Computed values

Compound & Case & Theory & Remark & Energy relative to the start at s = 0.06 Å [meV per 8-atom cell] & Energy relative to the start at s = 0.13 Å [meV per 8-atom cell] & Energy relative to the start at s = 0.2 Å [meV per 8-atom cell] & Energy relative to the start at s = 0.3 Å [meV per 8-atom cell] & Energy relative to the start at s = 0.39 Å [meV per 8-atom cell] \\
\hline
2D NbOCl2 (monolayer, NbOI2 prototype) & at +2% biaxial strain, uniform polarization reversal at fixed lattice, s is the path length over all atoms & r²SCAN+rVV10 & not checked against measurements & 5.6 & 43.6 & 79.4 & 35.9 & 14.2 \\